rutile TiO2 supercell (8 formula units) with 2 Ce substituting for Ti, one quasi-random cell, stress-free, space group P1, the ideal rutile cell's axes a ≤ b, single domain at 0 K and fixed strain by DFT-LDA (remark: the same calculation in r2SCAN+rVV10 missed its lab check; the rutile cell is partly reconstructed; the cell is polar, so this may be a frozen ferroelectric's response; undoped rutile TiO2 comes out much too soft) → isotropic average of the static dielectric tensor 61.1, static k-value in the a direction 67.2, static dielectric constant along b 57.6, static permittivity parallel to the c axis 58.6
Pca2₁ ZrO2 with 6.25% Fe on cation sites, compensated by vacancies on 1.56% of O sites, stress-free, one quasi-random Zr30Fe2O63 cell by DFT-LDA → average clamped static dielectric constant 26.6, static k value along the long a-axis at fixed strain 22.2, εb at fixed strain (static) 27.7, εc at fixed strain (static, polar axis) 30.0
tetragonal HfO2 (P42/nmc) whose cation sites are 3.12% Al and 3.12% Gd and whose O sites are 1.56% vacant for charge compensation, stress-free, one quasi-random Hf30AlGdO63 cell by DFT (PBEsol) (remark: the same calculation in r2SCAN+rVV10 missed its lab check; the tetragonal cell is distorted, and is tetragonal only on average; linear only in small fields) → average clamped static dielectric constant 36.0, smallest principal component of the clamped static dielectric tensor 20.6, median principal value of the static relative permittivity tensor, constant strain 41.0, maximum principal value of the clamped static dielectric tensor (constant strain) 46.4
TiO2/HfO2 superlattice (rutile phase, (100) stacking), 5 and 1 cation planes in turn, stress-free, space group P2, the ideal rutile cell's axes, single domain at 0 K and fixed strain by r²SCAN+rVV10 with PBEsol's Born charges and ε∞ (remark: this method missed its lab check; the rutile cell can't hold a distortion that may lower it; functionals disagree on whether it's polar; the cell is polar, so this may be a frozen ferroelectric's response; undoped rutile TiO2 comes out much too soft) → isotropic average of the static dielectric tensor 237, static dielectric constant perpendicular to the layers 104, static k-value in the a direction 104, static dielectric constant along b 141, static permittivity parallel to the c axis 465
Ba-doped monoclinic ZrO2 (P21/c) with Ba on 3.12% of cation sites and charge-compensating vacancies on 1.56% of O sites, clamped to the polar phase's (001) plane at -2% biaxial strain, in its own lowest orientation, one quasi-random Zr31BaO63 cell by DFT (PBEsol) (remark: not checked against measurements) → average clamped static dielectric constant 20.0, clamped out-of-plane static dielectric constant with the long axis normal to the film and the 2-fold axis in-plane 17.2, orientationally averaged ε∞ 5.33, smallest principal component of the clamped static dielectric tensor 16.8, median principal value of the static relative permittivity tensor, constant strain 21.2, maximum principal value of the clamped static dielectric tensor (constant strain) 21.9
TiO2/SiO2 superlattice (rutile phase, (100) stacking), 1 and 1 cation planes in turn, stress-free, space group Cmmm, the ideal rutile cell's axes, single domain at 0 K and fixed strain by DFT-LDA (remark: the same calculation in r2SCAN+rVV10 missed its lab check; undoped rutile TiO2 comes out much too soft) → isotropic average of the static dielectric tensor 85.6, static dielectric constant perpendicular to the layers 25.0, static k-value in the a direction 25.1, static dielectric constant along b 25.1, static permittivity parallel to the c axis 207
perovskite SrTiO3 with 1 Zn for Ti and 2 Nb for Ti in 8 formula units, lowest arrangement found, stress-free, space group P1, pseudocubic axes a ≤ b ≤ c, single domain at 0 K and fixed strain by r²SCAN+rVV10 with PBEsol's Born charges and ε∞ (remark: this method missed its lab check; a very soft mode makes the permittivity uncertain along one axis; functionals give different space groups; the cell is polar, so this may be a frozen ferroelectric's response; omits the quantum motion that keeps real SrTiO3 non-polar) → isotropic average of the static dielectric tensor 398, static k-value in the a direction 474, static dielectric constant along b 630, static permittivity parallel to the c axis 95.3
anatase-phase TiO2 in which 1 Sr and 2 Ta replace Ti atoms in a cell of 8 formula units, lowest arrangement found, stress-free, space group P1, the ideal anatase cell's axes a ≤ b, single domain at 0 K and fixed strain by DFT (PBEsol) (remark: the same calculation in r2SCAN+rVV10 missed its lab check; the cell is polar, so this may be a frozen ferroelectric's response) → isotropic average of the static dielectric tensor 41.6, static k-value in the a direction 35.7, static dielectric constant along b 63.0, static permittivity parallel to the c axis 26.2
Ge- and Ti-codoped o-ZrO2 (Pca2₁), Ge at 3.12% and Ti at 3.12% of the cation sublattice, stress-free, one quasi-random Zr30GeTiO64 cell by HSE06 hybrid DFT → average clamped static dielectric constant 27.2, static k value along the long a-axis at fixed strain 21.1, εb at fixed strain (static) 29.9, εc at fixed strain (static, polar axis) 30.7
tetragonal (P42/nmc) HfO2 with Ce on 6.25% of the cation sites, clamped to the polar phase's (111) plane at +2% biaxial strain, in its own lowest orientation, one quasi-random Hf30Ce2O64 cell by r²SCAN+rVV10 (remark: this method missed its lab check; the tetragonal cell is distorted, and is tetragonal only on average) → average clamped static dielectric constant 25.1, static permittivity normal to the film at fixed strain, with its fourfold axis at about 55° to the film's normal 24.1, smallest principal component of the clamped static dielectric tensor 19.0, median principal value of the static relative permittivity tensor, constant strain 27.3, maximum principal value of the clamped static dielectric tensor (constant strain) 29.1
Si-alloyed polar Pca2₁ HfO2 with Si on 6.25% of cation sites, (001) film at 0% biaxial strain, one quasi-random Hf30Si2O64 cell by DFT-LDA (remark: not checked against measurements) → average clamped static dielectric constant 23.5, out-of-plane static relative permittivity of the film, strain-clamped 25.5, orientationally averaged ε∞ 5.06, static k value along the long a-axis at fixed strain 18.8, εb at fixed strain (static) 26.4, εc at fixed strain (static, polar axis) 25.5
Sr-doped tetragonal (P42/nmc) Hf0.75Zr0.25O2 with Sr on 6.25% of cation sites and compensating vacancies on 3.12% of O sites, stress-free, one quasi-random Hf23Zr7Sr2O62 cell by r²SCAN+rVV10 (remark: this method missed its lab check; the tetragonal cell is distorted, and is tetragonal only on average; linear only in small fields) → average clamped static dielectric constant 28.5, smallest principal component of the clamped static dielectric tensor 26.0, median principal value of the static relative permittivity tensor, constant strain 27.2, maximum principal value of the clamped static dielectric tensor (constant strain) 32.2
Pca2₁ HfO2 with 6.25% Ba on cation sites, compensated by vacancies on 3.12% of O sites, (001) film at 0% biaxial strain, one quasi-random Hf30Ba2O62 cell by r2SCAN meta-GGA (remark: not checked against measurements) → average clamped static dielectric constant 22.5, out-of-plane static relative permittivity of the film, strain-clamped 24.1, orientationally averaged ε∞ 4.65, static k value along the long a-axis at fixed strain 20.8, εb at fixed strain (static) 22.6, εc at fixed strain (static, polar axis) 24.1
polar orthorhombic (Pca21) Hf0.5Zr0.5O2 with Al on 18.8% of the cation sites and compensating vacancies on 4.69% of the O sites, stress-free, one quasi-random Hf13Zr13Al6O61 cell by HSE06 hybrid DFT → average clamped static dielectric constant 23.0, static k value along the long a-axis at fixed strain 20.5, εb at fixed strain (static) 23.5, εc at fixed strain (static, polar axis) 25.0
tetragonal (P42/nmc) HfO2 with Be on 6.25% of the cation sites and compensating vacancies on 3.12% of the O sites, stress-free, one quasi-random Hf30Be2O62 cell by DFT-LDA (remark: the same calculation in r2SCAN+rVV10 missed its lab check; the tetragonal cell is distorted, and is tetragonal only on average) → average clamped static dielectric constant 29.2, smallest principal component of the clamped static dielectric tensor 21.2, median principal value of the static relative permittivity tensor, constant strain 28.7, maximum principal value of the clamped static dielectric tensor (constant strain) 37.7
TiO2 (rutile), (110) film strained 25% of the way to the lattice of RuO2, space group Cmmm, the ideal rutile cell's axes a ≤ b, single domain at 0 K and fixed strain by DFT-LDA (remark: the same calculation in r2SCAN+rVV10 missed its lab check; functionals disagree on whether it's polar; undoped rutile TiO2 comes out much too soft) → isotropic average of the static dielectric tensor 372, static relative permittivity along the film normal 275, static k-value in the a direction 243, static dielectric constant along b 243, static permittivity parallel to the c axis 630
perovskite LaAlO3, (001) film at -2% biaxial strain, space group I4/mcm, pseudocubic axes a ≤ b, single domain at 0 K and fixed strain by DFT (PBEsol) (remark: not checked against measurements) → isotropic average of the static dielectric tensor 24.5, static relative permittivity along the film normal 28.5, static k-value in the a direction 22.5, static dielectric constant along b 22.5, static permittivity parallel to the c axis 28.5
N-substituted m-phase Hf0.5Zr0.5O2 (P21/c) with an anion-site N fraction of 3.12% and a compensating O-vacancy fraction of 1.56%, stress-free, one quasi-random Hf16Zr16O61N2 cell by r2SCAN meta-GGA → average clamped static dielectric constant 18.9, smallest principal component of the clamped static dielectric tensor 16.0, median principal value of the static relative permittivity tensor, constant strain 19.7, maximum principal value of the clamped static dielectric tensor (constant strain) 20.8
Pca2₁ HfO2 with 9.38% Zn on cation sites, compensated by vacancies on 4.69% of O sites, stress-free, one quasi-random Hf29Zn3O61 cell by HSE06 hybrid DFT → average clamped static dielectric constant 21.9, static k value along the long a-axis at fixed strain 19.0, εb at fixed strain (static) 23.0, εc at fixed strain (static, polar axis) 23.8
Y-doped tetragonal (P42/nmc) ZrO2 with Y on 6.25% of cation sites and compensating vacancies on 1.56% of O sites, clamped to the polar phase's (001) plane at +2% biaxial strain, in its own lowest orientation, one quasi-random Zr30Y2O63 cell by r2SCAN meta-GGA (remark: the same calculation in r2SCAN+rVV10 missed its lab check; the tetragonal cell is distorted, and is tetragonal only on average) → average clamped static dielectric constant 32.6, zero-frequency out-of-plane permittivity, strain-clamped, with in-plane fourfold axis 32.5, smallest principal component of the clamped static dielectric tensor 18.5, median principal value of the static relative permittivity tensor, constant strain 31.5, maximum principal value of the clamped static dielectric tensor (constant strain) 47.9
anatase-phase TiO2 with 1 Ti replaced by Sb and 1 O replaced by N in a cell of 8 formula units, lowest arrangement found, stress-free, space group Cm, the ideal anatase cell's axes a ≤ b, single domain at 0 K and fixed strain by r²SCAN+rVV10 with PBEsol's Born charges and ε∞ (remark: this method missed its lab check) → isotropic average of the static dielectric tensor 41.1, static k-value in the a direction 48.5, static dielectric constant along b 49.7, static permittivity parallel to the c axis 25.2
perovskite SrTiO3 with 4 Sr replaced by Ca in a supercell of 8 formula units, one quasi-random cell, (110) film at 0% biaxial strain, space group Pm, pseudocubic axes a ≤ b, single domain at 0 K and fixed strain by r²SCAN+rVV10 with PBEsol's Born charges and ε∞ (remark: this method missed its lab check; the perovskite cell's tilts and polarity may come from its cation order; a very soft mode makes the permittivity uncertain normal to the film; for one orientation of the dopants; the cell is polar, so this may be a frozen ferroelectric's response; omits the quantum motion that keeps real SrTiO3 non-polar) → isotropic average of the static dielectric tensor 167, static relative permittivity along the film normal 148, static k-value in the a direction 253, static dielectric constant along b 42.1, static permittivity parallel to the c axis 206
Ruddlesden-Popper phase Sr2ZrO4, (001) film at +2% biaxial strain, space group P42/ncm, the ideal Ruddlesden-Popper cell's axes a ≤ b, single domain at 0 K and fixed strain by DFT (PBEsol) (remark: not checked against measurements) → isotropic average of the static dielectric tensor 26.4, static relative permittivity along the film normal 14.1, static k-value in the a direction 32.6, static dielectric constant along b 32.6, static permittivity parallel to the c axis 14.1
polar orthorhombic (Pca21) Hf0.5Zr0.5O2 with La on 6.25% of the cation sites, compensating vacancies on 1.56% of the O sites and uncompensated vacancies on 3.12% of the O sites, stress-free, one quasi-random Hf15Zr15La2O61 cell by DFT (PBEsol) (remark: not checked against measurements; the gap is narrow, which makes responses unsure) → average clamped static dielectric constant 26.2, orientationally averaged ε∞ 6.51, static k value along the long a-axis at fixed strain 23.1, εb at fixed strain (static) 28.6, εc at fixed strain (static, polar axis) 26.9
tetragonal (P42/nmc) ZrO2 with Gd on 6.25% of the cation sites and compensating vacancies on 1.56% of the O sites, clamped to the polar phase's (111) plane at +2% biaxial strain, in its own lowest orientation, one quasi-random Zr30Gd2O63 cell by DFT-LDA (remark: the same calculation in r2SCAN+rVV10 missed its lab check; the tetragonal cell is distorted, and is tetragonal only on average; functionals disagree widely) → average clamped static dielectric constant 39.4, static permittivity normal to the film at fixed strain, with its fourfold axis at about 55° to the film's normal 27.2, smallest principal component of the clamped static dielectric tensor 22.1, median principal value of the static relative permittivity tensor, constant strain 33.3, maximum principal value of the clamped static dielectric tensor (constant strain) 62.6
LaLuO3 perovskite, (001) film at +1% biaxial strain, space group P21/m, pseudocubic axes a ≤ b, single domain at 0 K and fixed strain by DFT (PBEsol) (remark: not checked against measurements) → isotropic average of the static dielectric tensor 32.3, static relative permittivity along the film normal 27.2, static k-value in the a direction 31.4, static dielectric constant along b 38.2, static permittivity parallel to the c axis 27.2
orthorhombic Pca2₁ ZrO2, (111) film at +2% biaxial strain by DFT (PBEsol) (remark: not checked against measurements) → average clamped static dielectric constant 29.2, out-of-plane static relative permittivity of the film, strain-clamped 27.9, orientationally averaged ε∞ 5.51, static k value along the long a-axis at fixed strain 23.8, εb at fixed strain (static) 32.2, εc at fixed strain (static, polar axis) 31.5
ferroelectric orthorhombic (Pca2_1) ZrO2 with 3.12% uncompensated oxygen vacancies (per O site), (111) film at -2% biaxial strain, Zr32O62 cell by r²SCAN+rVV10 (remark: not checked against measurements) → average clamped static dielectric constant 23.8, out-of-plane static relative permittivity of the film, strain-clamped 25.2, orientationally averaged ε∞ 5.51, static k value along the long a-axis at fixed strain 20.7, εb at fixed strain (static) 24.8, εc at fixed strain (static, polar axis) 26.0
Gd-doped monoclinic ZrO2 (P21/c) with Gd on 6.25% of cation sites and charge-compensating vacancies on 1.56% of O sites, stress-free, one quasi-random Zr30Gd2O63 cell by DFT-LDA → average clamped static dielectric constant 19.1, smallest principal component of the clamped static dielectric tensor 16.1, median principal value of the static relative permittivity tensor, constant strain 19.7, maximum principal value of the clamped static dielectric tensor (constant strain) 21.6
m-phase ZrO2 (P21/c) containing lutetium at 12.5% and tantalum at 12.5% of all cations, stress-free, one quasi-random Zr24Lu4Ta4O64 cell by DFT (PBEsol) → average clamped static dielectric constant 20.9, smallest principal component of the clamped static dielectric tensor 16.9, median principal value of the static relative permittivity tensor, constant strain 21.9, maximum principal value of the clamped static dielectric tensor (constant strain) 24.0
tetragonal (P42/nmc) Hf0.5Zr0.5O2 with Ce on 6.25% of the cation sites, clamped to the polar phase's (001) plane at -3% biaxial strain, in its own lowest orientation, one quasi-random Hf15Zr15Ce2O64 cell by r²SCAN+rVV10 (remark: this method missed its lab check) → average clamped static dielectric constant 44.6, static ε33^S/ε0 (axis 3 along both the film normal and the fourfold axis) 18.5, smallest principal component of the clamped static dielectric tensor 18.5, median principal value of the static relative permittivity tensor, constant strain 50.1, maximum principal value of the clamped static dielectric tensor (constant strain) 65.0
Ca-doped monoclinic HfO2 (P21/c) with Ca on 3.12% of cation sites and charge-compensating vacancies on 1.56% of O sites, clamped to the polar phase's (001) plane at -2% biaxial strain, in its own lowest orientation, one quasi-random Hf31CaO63 cell by r2SCAN meta-GGA (remark: not checked against measurements) → average clamped static dielectric constant 16.7, clamped out-of-plane static dielectric constant with the long axis normal to the film and the 2-fold axis in-plane 14.6, orientationally averaged ε∞ 4.52, smallest principal component of the clamped static dielectric tensor 14.1, median principal value of the static relative permittivity tensor, constant strain 17.7, maximum principal value of the clamped static dielectric tensor (constant strain) 18.2